DFT results

Compound, Space group, Case, Method, Remark, Defect formation enthalpy ΔHf [eV]
SiGe, P-6m2, "neutral vacancy on the Ge sublattice (site 1 of 3), 36-atom cell, Ge-rich", DFT (r2SCAN), -, 3.7
RuPt₂, I4/mmm, "neutral H interstitial defect, 27-atom cell, Ru-rich", r2SCAN+SOC, -, 0.9
YNi₃AlB, P6/mmm, "neutral Ni-on-B antisite defect, 36-atom cell, from the pure elements", DFT (PBEsol), -, 2.2
TaNiGa, F-43m, "neutral Ni vacancy, 24-atom cell, from the pure elements", DFT (PBEsol), -, 2.8
Ge2PtS2Te2, -, "neutral Ge-on-Pt antisite in a sheet, 35-atom cell, from the pure elements", DFT (PBEsol), -, 1.9
Pt₉Cu₂In, P4/mmm, "neutral vacancy on the Pt sublattice (site 3 of 4), 24-atom cell, from the pure elements", DFT (r2SCAN), -, 1.6
Zr₂Nb₂C₃, R3m, "neutral vacancy on the Nb sublattice (3-fold site), 28-atom cell, from the pure elements", PET-OMat-S (machine-learned potential), -, 3.2
BaLaTi2O6, P4/mmm, "neutral O vacancy (site 2 of 3), 30-atom cell, from the pure elements", SevenNet-l3i5 (machine-learned potential), -, 5.3
SrInBi₂, P4/mmm, "neutral vacancy on the In sublattice, 32-atom cell, from the pure elements", DFT (PBEsol), doubtful, 0.4
Ba₂Pt₃CuGe₄, P-4m2, "neutral Cu-on-Pt antisite defect (4-fold site), 30-atom cell, from the pure elements", PET-OMat-S (machine-learned potential), -, 1.0
Sr₃Al₂SnO₉, P-3m1, "neutral vacancy on the Al sublattice, 45-atom cell, from the pure elements", hybrid DFT (HSE06), doubtful: it includes the strain energy of another functional's geometry, 15.3
GaAl5Sb6, R3, "neutral Sb-on-Ga antisite, 48-atom cell, from the pure elements", optB86b-vdW, doubtful: it includes the strain energy of another functional's geometry, 1.7
FrAsH, C2/m, "neutral vacancy on the Fr sublattice, 36-atom cell, from the pure elements", DFT (PBEsol), -, 1.4
Mo₆PtAg, Pm-3, "neutral vacancy on the Pt sublattice, 32-atom cell, from the pure elements", DFT (PBEsol), -, 3.9
Ta₂FeIr₂NiZn₂, P-4m2, "neutral Zn-on-Ta antisite defect, 32-atom cell, from the pure elements", DFT (r2SCAN), doubtful: it includes the strain energy of another functional's geometry, 0.1
BiIn₂SbTe₆, -, "neutral vacancy on the Te sublattice (site 5 of 6) in a sheet, 20-atom cell, from the pure elements", DFT (r2SCAN), -, 1.1
Ba₂SrZn, P4/mmm, "neutral Sr-on-Ba antisite defect, 32-atom cell, from the pure elements", DFT (LDA), doubtful: it includes the strain energy of another functional's geometry, 0.0
BaHfAs₂, P6₃/mmc, "neutral vacancy on the Hf sublattice, 32-atom cell, from the pure elements", r2SCAN+D3(BJ)+SOC, doubtful: it includes the strain energy of another functional's geometry, 6.1
HfNi₂As₂, P-3m1, "neutral Hf-on-Ni antisite defect, 30-atom cell, from the pure elements", hybrid DFT (HSE06), doubtful: it includes the strain energy of another functional's geometry, -0.1
Ta2AgAl3, P63/mmc, "neutral Ag vacancy, 36-atom cell, from the pure elements", DFT (PBEsol), -, 0.9
Ni₅ZnAl₂, Cmmm, "neutral vacancy on the Zn sublattice, 32-atom cell, from the pure elements", hybrid DFT (HSE06), doubtful: it includes the strain energy of another functional's geometry, 2.2
Hf₂SnSb₃, P-4m2, "neutral C interstitial defect, 24-atom cell, from the pure elements", PET-MAD-S 1.6 (machine-learned potential), -, 1.3
Pb₄Sn₃S₆Se, Cm, "neutral vacancy on the Pb sublattice (site 4 of 4), 42-atom cell, from the pure elements", hybrid DFT (HSE06), doubtful: it includes the strain energy of another functional's geometry, 1.5
Li₇AuN₂, Cmmm, "neutral vacancy on the N sublattice, 40-atom cell, from the pure elements", optB86b-vdW, doubtful: it includes the strain energy of another functional's geometry, 1.7